Calculated properties

When a regular Si-O bond near the interface of amorphous SiO2 on amorphous InGaZnO4 (model 2) (0.8 Å into the amorphous SiO2 from interface 2, total charge 0, reaction: Si-O + H2O → Si-OH + H-O) is calculated with r²SCAN (remark: one path at one site in one model; an end point may not be fully relaxed; not checked against measurements), the initial-state energy, E_IS, with the lone neutral site and H2O in the gas phase as the energy zero is -0.28 eV.